Crystal & Space group & Functional & Result \\
\hline
LaVNiP2 & I-4m2 & r²SCAN & magnitude of e²qQ/h at the V site 1.10 MHz; highest pure quadrupole resonance frequency of vanadium 0.236 MHz; EFG V_zz (Ni) 1.85 ×10²¹ V/m²; η of the EFG at Ni 0.00; magnitude of e²qQ/h at the Ni site 7.24 MHz; highest pure quadrupole resonance frequency of nickel 3.62 MHz \\
tetragonal Zr₃Au₂Zn intermetallic & #123 & r²SCAN & D(E_F) with spin-orbit interaction 0.67 per eV per atom \\